First-principles data

3C-silicon carbide in F4̄3m, iron on the carbon site, defect charge +1, 1 unpaired spin, Fe shifted off its lattice site, akin to an interstitial-vacancy complex, no phonon scattering by electrons or holes, 1E20 defects/cc; r2SCAN + T-matrix and Boltzmann transport (remark: this method missed its lab check on dopants that give free carriers; the defect's scattering is probably a little low; leaves out scattering by the defect's spin or reorientation); mean defect scattering rate of 2 THz phonons: 0.95 ns⁻¹; mean defect scattering rate of 3 THz phonons: 13 ns⁻¹; mean defect scattering rate of 4 THz phonons: 240 ns⁻¹; mean defect scattering rate of 6 THz phonons: 180 ns⁻¹; mean defect scattering rate of 8 THz phonons: 160 ns⁻¹; mean defect scattering rate of 12 THz phonons: 140 ns⁻¹
BN in F-43m, interstitial Mg, charge +2, no free-carrier scattering, 1e20 defects/cm³; HSE06 (partly with r2SCAN force constants) + T-matrix and Boltzmann transport (remark: the same calculation in r2SCAN missed its lab check on dopants that give free carriers; the defect's scattering is probably a little low; from a small supercell, whose images affect the defect strongly); mean defect scattering rate of 3 THz phonons: 0.80 ns⁻¹; mean defect scattering rate of 4 THz phonons: 2.9 ns⁻¹; mean defect scattering rate of 6 THz phonons: 24 ns⁻¹; mean defect scattering rate of 8 THz phonons: 180 ns⁻¹; mean defect scattering rate of 12 THz phonons: 290 ns⁻¹; mean defect scattering rate of 16 THz phonons: 170 ns⁻¹
diamond cubic silicon, interstitial hydrogen, q = -1, n_def = 1 × 10²⁰ cm⁻³, no scattering by free carriers; HSE06 (partly with r2SCAN force constants) + T-matrix and Boltzmann transport (remark: the same calculation in r2SCAN missed its lab check on dopants that give free carriers; from a small supercell, whose images affect the defect strongly); mean defect scattering rate of 1 THz phonons: 0.018 ns⁻¹; mean defect scattering rate of 1.5 THz phonons: 0.10 ns⁻¹; mean defect scattering rate of 2 THz phonons: 0.39 ns⁻¹; mean defect scattering rate of 3 THz phonons: 17 ns⁻¹; mean defect scattering rate of 4 THz phonons: 85 ns⁻¹; mean defect scattering rate of 6 THz phonons: 49 ns⁻¹
wurtzite zinc(II) oxide, vanadium on the zinc site, q = +3, n_def = 1 × 10²⁰ cm⁻³, no scattering by free carriers; r2SCAN + T-matrix and Boltzmann transport (remark: this method missed its lab check on dopants that give free carriers; the defect's scattering is probably a little low; the longest shear waves are probably too slow); mean defect scattering rate of 0.5 THz phonons: 0.095 ns⁻¹; mean defect scattering rate of 1 THz phonons: 0.94 ns⁻¹
ZnInGaO4 in R3m, Fe on In's site, ordered model, neutral, 5 unpaired electrons, 1e20 defects/cm³; HSE06 (partly with r2SCAN force constants) + T-matrix and Boltzmann transport (remark: the same calculation in r2SCAN missed its lab check; leaves out scattering by the defect's spin or reorientation; the real, disordered material conducts heat much less well); mean defect scattering rate of 0.5 THz phonons: 0.0059 ns⁻¹; mean defect scattering rate of 1 THz phonons: 0.093 ns⁻¹; mean defect scattering rate of 1.5 THz phonons: 0.48 ns⁻¹; mean defect scattering rate of 2 THz phonons: 1.3 ns⁻¹; mean defect scattering rate of 3 THz phonons: 18 ns⁻¹; mean defect scattering rate of 4 THz phonons: 15 ns⁻¹
zincblende indium(III) phosphide, gold on the indium site, q = -2, n_def = 1 × 10²⁰ cm⁻³, no scattering by free carriers; PBEsol (partly with r2SCAN force constants) + T-matrix and Boltzmann transport (remark: the same calculation in r2SCAN missed its lab check on dopants that give free carriers; the defect's scattering is probably a little low); mean defect scattering rate of 0.5 THz phonons: 0.076 ns⁻¹; mean defect scattering rate of 1 THz phonons: 13 ns⁻¹; mean defect scattering rate of 1.5 THz phonons: 40 ns⁻¹; mean defect scattering rate of 2 THz phonons: 41 ns⁻¹; mean defect scattering rate of 3 THz phonons: 10 ns⁻¹
zincblende GeSi in F4̄3m, Si vacancy, ordered cell, defect charge +2, defect density 1e20 cm⁻³, scattering by free carriers not included; r2SCAN + T-matrix and Boltzmann transport (remark: this method missed its lab check on dopants that give free carriers; the change in the bonds probably reaches beyond the atoms calculated; the real, disordered material conducts heat much less well; a lower structure may have been missed; this charge state may not be the stable one; rough, as an atom is too loosely held to be harmonic; sensitive to a small gap between the defect's levels); mean defect scattering rate of 0.5 THz phonons: 0.28 ns⁻¹; mean defect scattering rate of 1 THz phonons: 8.5 ns⁻¹; mean defect scattering rate of 1.5 THz phonons: 430 ns⁻¹; mean defect scattering rate of 2 THz phonons: 140 ns⁻¹; mean defect scattering rate of 3 THz phonons: 150 ns⁻¹; mean defect scattering rate of 4 THz phonons: 130 ns⁻¹
w-aluminum nitride, palladium on the aluminum site, charge state 0, 3 unpaired spins, defect concentration 1e20 cm⁻³; HSE06 (partly with r2SCAN force constants) + T-matrix and Boltzmann transport (remark: the same calculation in r2SCAN missed its lab check; leaves out scattering by the defect's spin or reorientation); mean defect scattering rate of 2 THz phonons: 3.2 ns⁻¹; mean defect scattering rate of 3 THz phonons: 150 ns⁻¹; mean defect scattering rate of 4 THz phonons: 240 ns⁻¹; mean defect scattering rate of 6 THz phonons: 58 ns⁻¹; mean defect scattering rate of 8 THz phonons: 80 ns⁻¹; mean defect scattering rate of 12 THz phonons: 100 ns⁻¹
C in Fd-3m, O on C's site, charge +2, no free-carrier scattering, 1e20 defects/cm³; r2SCAN + T-matrix and Boltzmann transport (remark: this method missed its lab check on dopants that give free carriers); mean defect scattering rate of 4 THz phonons: 2.1 ns⁻¹; mean defect scattering rate of 6 THz phonons: 26 ns⁻¹; mean defect scattering rate of 8 THz phonons: 630 ns⁻¹; mean defect scattering rate of 12 THz phonons: 51 ns⁻¹; mean defect scattering rate of 16 THz phonons: 74 ns⁻¹; mean defect scattering rate of 24 THz phonons: 77 ns⁻¹
monoclinic gallia, silicon on the gallium site, 1 × 10²⁰ defects per cm³ on tetrahedral gallium sites, each of charge +1, excluding scattering by free electrons and holes; HSE06 (partly with r2SCAN force constants) + T-matrix and Boltzmann transport (remark: the same calculation in r2SCAN missed its lab check on dopants that give free carriers; the defect's scattering is probably a little low; the longest shear waves are probably too slow); mean defect scattering rate of 1 THz phonons: 0.24 ns⁻¹
cubic gallium(III) arsenide, chlorine on the arsenic site, neutral charge state, relaxed off-site Cl, defect density 1e20 cm^-3; HSE06 (partly with r2SCAN force constants) + T-matrix and Boltzmann transport (remark: the same calculation in r2SCAN missed its lab check; rough, as an atom is too loosely held to be harmonic); mean defect scattering rate of 0.5 THz phonons: 1.6 ns⁻¹; mean defect scattering rate of 1 THz phonons: 260 ns⁻¹; mean defect scattering rate of 1.5 THz phonons: 64 ns⁻¹; mean defect scattering rate of 2 THz phonons: 96 ns⁻¹; mean defect scattering rate of 3 THz phonons: 88 ns⁻¹; mean defect scattering rate of 4 THz phonons: 180 ns⁻¹
zincblende boron phosphide, interstitial aluminum, q = +3, n_def = 1 × 10²⁰ cm⁻³, no scattering by free carriers; r2SCAN + T-matrix and Boltzmann transport (remark: this method missed its lab check on dopants that give free carriers); mean defect scattering rate of 1.5 THz phonons: 0.044 ns⁻¹; mean defect scattering rate of 2 THz phonons: 0.14 ns⁻¹; mean defect scattering rate of 3 THz phonons: 0.84 ns⁻¹; mean defect scattering rate of 4 THz phonons: 3.4 ns⁻¹; mean defect scattering rate of 6 THz phonons: 36 ns⁻¹; mean defect scattering rate of 8 THz phonons: 100 ns⁻¹